| Formula | Case | Method | Remark | Atoms-in-molecules (AIM) charge on Al in the ground state [e] | Bader charge on Al in the core-hole state, including the charge of the hole [e] | CLS_max − CLS_min for Al 2p3/2 over like atoms (initial state) [eV] |
|---|---|---|---|---|---|---|
| clean α-Al2O3(0001) | surface Al atom (bonded to 3 O, and to Cl of the adsorbate; 0.4 Å above the adsorbate-free surface's top heavy atom; one of 2 alike) beside the adsorbed product of the step HfCl3* → HfCl2* + Cl* (earlier: HfCl4 dissociates at its bond to Cl), coverage 0.73 per nm² | r2SCAN on r2SCAN+rVV10 geometries | the product may have lower forms | 2.46 | 2.88 | 0.24 |